Simulation summary

compound	space group	system	functional	change of the net moment by a vacancy [μB]
UNb2O7	Cmcm	neutral O vacancy	DFT (r2SCAN)	1.6